Computed values

| Formula | Symmetry | Method | Result |
|---|---|---|---|
| BiGaO3 | Cmc21, No. 36 | r²SCAN | bulk modulus 98 GPa |
| AgBi2O6 | C2/m, No. 12 | r²SCAN | volume 14.0 Å³/atom |